{"formula": "ordered TiNCl0.5Br0.5", "sg": "Pmm2", "xc": "LDA", "hole conductivity effective mass (directional harmonic mean) [m_0]": 0.253}
{"formula": "ordered KI0.75Cl0.25", "sg": "Im-3m", "xc": "r²SCAN", "hole conductivity effective mass (directional harmonic mean) [m_0]": 0.822, "Voigt–Reuss–Hill shear modulus [GPa]": 7.87, "Hill-averaged Young's modulus [GPa]": 20.22, "c11 [GPa]": 38.27, "c12 [GPa]": 4.31, "c44 [GPa]": 4.43}
{"formula": "Na3AgO", "sg": "Pm-3m", "xc": "r²SCAN", "hole conductivity effective mass (directional harmonic mean) [m_0]": 0.332}
{"formula": "ordered GeS0.5Se0.25Te0.25", "sg": "Pm", "case": "2D sheet, 1 layer", "xc": "LDA", "hole conductivity effective mass (directional harmonic mean) [m_0]": 0.412}
{"formula": "ordered InSe0.5S0.5", "sg": "P-3m1", "case": "2D sheet, 1 layer", "xc": "LDA", "hole conductivity effective mass (directional harmonic mean) [m_0]": 3.674}
{"formula": "Sc2GaAl3N6", "sg": "C2/m", "xc": "r²SCAN", "hole conductivity effective mass (directional harmonic mean) [m_0]": 0.521}
{"formula": "ordered Sn0.5Si0.25Ge0.25O2", "sg": "Immm", "xc": "GGA-PBEsol", "hole conductivity effective mass (directional harmonic mean) [m_0]": 1.335, "Voigt–Reuss–Hill shear modulus [GPa]": 115.0, "Hill-averaged Young's modulus [GPa]": 294.7, "highest phonon frequency at q = 0 for the cell used in the calculation [cm^-1]": 800.4, "SnGeO4–SnSiO4 mixing energy (Cmmm endmembers as reference) [meV atom⁻¹]": 2.635}
{"formula": "ordered K0.5Na0.5InTe2", "sg": "I422", "xc": "GGA-PBEsol", "hole conductivity effective mass (directional harmonic mean) [m_0]": 0.506, "KInTe2–NaInTe2 mixing energy (I4/mcm endmembers as reference) [meV atom⁻¹]": 5.341}
{"formula": "ordered InSe0.75S0.25", "sg": "Pm", "case": "2D sheet, 2 layers", "xc": "PBE+D3(BJ)", "hole conductivity effective mass (directional harmonic mean) [m_0]": 1.837}
{"formula": "LaScAs2O8", "sg": "I-4m2", "xc": "GGA-PBEsol", "remark": "doubtful", "hole conductivity effective mass (directional harmonic mean) [m_0]": 1.605}
{"formula": "GaTeCl", "sg": "Pnnm", "case": "sheet, 2 layers", "xc": "LDA", "hole conductivity effective mass (directional harmonic mean) [m_0]": 0.281}
{"formula": "LiCuInGaO4", "sg": "P3m1", "xc": "revPBE+D3(BJ)+U", "hole conductivity effective mass (directional harmonic mean) [m_0]": 3.211}